We ran PBEsol+SOC on AlMn (Pm-3m) and found that its density of electronic states g(E) within roughly 0.4 eV on either side of the Fermi level is 1.182 states/eV per atom and its largest magnitude of the atomic orbital moment μL is 0.044 μB.